First-principles data

Q: What does optB88-vdW give for yttrium-site tantalum in Y<sub>3</sub>AlO [Pm-3m] (site fraction 1/24) (remark: doubtful: it includes the strain energy of another functional's geometry)?
A: The ΔE<sub>sub</sub> is 2.24 eV.